Si(001) surface with a 2×1 surface unit cell and H termination, reaction SiH2(g) + H* → SiH3* (insertion in a surface bond) at a surface Ge atom next to Ge, 2.36 nm² supercell / HSE06-D3(BJ)//r2SCAN+rVV10 (remark: not checked against measurements; a structure isn't fully relaxed) / reaction energy with the separated reactants as the zero of energy, to the product -3.15 eV
CuI* + * → Cu* + I* on Cu(111), with * a surface site / RPBE//rev-vdW-DF2 / intrinsic activation energy of the surface step, from the adsorbed reactant 0.15 eV / transition-state energy relative to the gas-phase reactant -1.57 eV
dissociative electron ionisation of an isolated AlH(PH₃) molecule into Al(PH₃)⁺, atomic hydrogen and 2 outgoing electrons / CCSD(T)//ωB97X-D3(BJ) (remark: not checked against measurements) / thermochemical onset at 0 K 8.41 eV
wurtzite-structure ZnO with 66.7% of its cation sites occupied by Mg, film orientation (0001), -1% biaxial strain, Mg₃₂Zn₁₆O₄₈ simulation cell, one quasi-random structure / r2SCAN+rVV10 / average Z*_Born(Mg) for directions perpendicular to c 1.85 e / mean Z*33 of Mg (3 ∥ c) 1.92 e / average Z*_Born(Zn) for directions perpendicular to c 1.93 e / mean Z*33 of Zn (3 ∥ c) 1.99 e / average Z*_Born(O) for directions perpendicular to c -1.88 e / mean Z*33 of O (3 ∥ c) -1.94 e
Li₂PtH₂ (No. 71), r²SCAN geometry, a < b < c setting / DFT (r2SCAN) / average Fermi velocity 11.0 ×10⁵ m/s
gas-phase DEA channel TiF₄(OH₂) + e⁻ → TiF₃(OH₂)⁻ (as loosely bound fragments) + F / PBE0-D3(BJ)//ωB97X-D3(BJ) (remark: not checked against measurements; a ground state's spin is unsure) / thermochemical onset at 0 K 4.58 eV
the aqueous cleavage of the Si-O bond of Si(OH)2F-OSi(OH)3 (a cluster model of SiO2) by water (helped by acetic acid), 3 further explicit waters, etchant at 1 mol/L, associative path / LC-ωPBE-D3(BJ)/SMD//B3LYP-D4 (remark: this method missed its lab check) / reactant-complex free energy at 25 °C, referenced to the free reactants 0.6 kJ mol⁻¹ / first transition-state free energy referenced to the reactants at infinite separation (silicon–oxygen bond formation, 25 °C) 36.8 kJ mol⁻¹ / ΔG(INT1, adduct) at 25 °C relative to separated reactants 30.5 kJ mol⁻¹ / Gibbs free energy of TS2 (2 H transfers) relative to the separated reactants at 25 °C 51.4 kJ mol⁻¹ / free energy of intermediate 2 (an adduct) with respect to the isolated reactants at 25 °C 45.8 kJ mol⁻¹ / Gibbs free energy change from the isolated reactants to transition state 3 (silicon–oxygen bond scission) at 25 °C 52.3 kJ mol⁻¹
layer of adsorbed CH₂CHCH₂ on the Si-terminated IrSi(011) slab (axes labelled so that b < a < c), supercell area of 1.57 nm² / rev-vdW-DF2 / eΦ at an adsorbate coverage of 0.6 per nm² 4.72 eV / average Bader charge per adsorbate at a coverage of 0.6 nm⁻² -1.23 e / eΦ at an adsorbate coverage of 1.3 per nm² 4.55 eV / average Bader charge per adsorbate at a coverage of 1.3 nm⁻² -1.24 e / eΦ at an adsorbate coverage of 2.5 per nm² 4.29 eV / average Bader charge per adsorbate at a coverage of 2.5 nm⁻² -1.27 e
TiBr₂ adsorbed on the Al-terminated Al₃Ti(110) surface / RPBE//rev-vdW-DF2 (remark: the same calculation in rev-vdW-DF2 missed its lab check) / formation energy relative to Ti(s), HBr(g) and H₂(g) -3.18 eV
reaction Ni(EtCp)2* → Ni(EtCp)* + (EtCp)* on Si-terminated NiSi2(111) / harmonic transition-state theory on RPBE//rev-vdW-DF2 (remark: the path may rise further; only an estimate, as no saddle converged) / log10(kf/s⁻¹) at 200 °C 5.6 / log10(kf/s⁻¹) at 300 °C 7.0 / log10(kf/s⁻¹) at 400 °C 8.0 / log10 of the reverse rate constant in s⁻¹ at 300 °C, per site at unit coverages -5.8 / log10 of the fraction of gas-phase collisions with the surface that lead to reaction at 300 °C -12.7
Si(100)-(2×1) with H-Si-Si-H surface dimers (one H per dimer atom), reaction HfCpCl3 → Hf(C5H5)Cl2* + Cl* (opening one of the surface's Si-Si bonds; HfCpCl3 = trichloro(cyclopentadienyl)hafnium), A = 1.18 nm², P = 10 Pa / transition-state theory on ωB97M-V//r2SCAN+rVV10 (remark: r2SCAN+rVV10 missed its lab check on sticking probabilities; with estimated vibrations) / log10 of the surface reaction rate constant relative to the adsorbed state, k in s⁻¹, T = 250 °C -6.1
hydroxylated m-ZrO₂(1̄11) [4.5 bridging OH nm⁻², 0.8 OH nm⁻² → F], reaction OH(surface) + HF(g) → F(surface) + H2O(g), 1.33 nm² supercell / r2SCAN+rVV10 (remark: not checked against measurements) / integral reaction energy at this coverage, averaged from zero coverage -0.56 eV